Simulation summary

Crystal	Space group	System	Functional	Remark	Result	experiment
Nb4Mn	No. 87	-	MS-PBEl	-	near-Fermi-level density of states (DOS, window half-width ≈ 0.2 eV) 0.897 states/eV per atom	-
BaMgO2	No. 129	under 12 GPa	DFT-r2SCAN	-	theoretical band gap 3.3 eV	-
Hf4PtS6Se4	P3m1	-	PET-MAD-S 1.6+D3(BJ) (machine-learned potential)	without LO-TO splitting	highest phonon wavenumber at q = 0 (without LO–TO splitting) 323 cm^-1	-
Sr2BaBN3	P4/mmm	-	r²SCANh	-	volume per atom 19 Å^3/atom	-
HgZn4Se4Te	Imm2	-	AM05	doubtful: it includes the strain energy of another functional's geometry	enthalpy of formation -0.5 eV atom⁻¹	-
Cd3ZnSeTe3	No. 160	biaxially strained by -0.75% in the (10-10) plane	SevenNet-0 (machine-learned potential)	-	lowest ω_opt(Γ) (< 0 if imaginary) 22.96 cm^-1	-
MgIrNiGa	No. 119	-	PET-OMat-S (machine-learned potential)	-	volume per atom 14 Å^3/atom	-
Zr3SSeTe4	No. 156	-	DFT (LDA)	-	near-Fermi-level density of states (DOS, window half-width ≈ 0.2 eV) 0.308 states/eV per atom	-
Al4GaNAs4	No. 82	-	DFT-PBEsol	-	theoretical band gap 1.2 eV	-
LiIO3	P63	-	GLLB-SC	-	theoretical band gap 6.1 eV	optical gap 4.0 eV (single crystal, approximate one-photon absorption edge)
PdNiSi2	Pmc21	-	DFT-PBEsol	-	theoretical band gap 0.0 eV	-
MnFe7	No. 225	-	DFT-r2SCAN	-	theoretical density 7.425 g/cm^3; average nearest-neighbor distance ⟨dNN⟩ 2.603 Å; unit-cell edge length a 7.361 Å; average distance from the Fe site to its 12 nearest neighbors 2.603 Å	-
GaAl2BN4	I-4	-	MS1	-	direction-averaged hole mass mh (harmonic mean) 0.627 m_e	-
Cs3AuI2	No. 139	-	DFT (LDA)	-	theoretical band gap 2.7 eV	-
TaRhSn	F-43m	-	PET-MAD-S 1.6 (machine-learned potential)	-	volume per atom 19 Å^3/atom	-
indium orthotantalate (InTaO4)	No. 65	under uniaxial strain of +1% in the [100] direction	DFT (LDA)	-	strain energy per atom 1.440 meV atom⁻¹; longitudinal stress in uniaxial tension (+) or compression (−) 4.395 GPa	-